DFT results

[SevenNet-l3i5 (machine-learned potential)] TiMo2 [Fd-3m]: formation enthalpy = -0.1 eV atom⁻¹
[MACE-MPA-0 (machine-learned potential)] VCoSi [P-62m]: formation enthalpy = -0.6 eV atom⁻¹
[vdW-DF-cx] CaLaPt [Cmcm]: formation enthalpy = -0.7 eV atom⁻¹
[DFT (PBEsol)] Nb6IrSn [Pm-3]: formation enthalpy = -0.3 eV atom⁻¹
[r2SCAN+D4] Sr2Al3GaS4Se4 [Pm]: formation enthalpy = -1.5 eV atom⁻¹
[TM] LiGaS2 [P-4m2]: formation enthalpy = -1.1 eV atom⁻¹
[DFT (PBEsol)] Ca3NiAl3Si2 [P-62m]: formation enthalpy = -0.5 eV atom⁻¹
[PET-OMat-S (machine-learned potential)] BaZrN2 [P4/nmm]: formation enthalpy = -1.4 eV atom⁻¹
[DFT (r2SCAN)] Sc2ZrAl6 [P6/mmm]: formation enthalpy = -0.5 eV atom⁻¹
[hybrid DFT (HSE06)] Cs4BeBi2 [R-3m]: formation enthalpy = -0.4 eV atom⁻¹
[DFT (r2SCAN)] MgHg5Se4Te2 [P3m1]: formation enthalpy = -0.4 eV atom⁻¹
[SevenNet-0 (machine-learned potential)] NiAu2Zn3 [P4/mmm] (remark: doubtful: it relaxed to a cell whose proportions differ from the given one's by over 8%): formation enthalpy = -0.2 eV atom⁻¹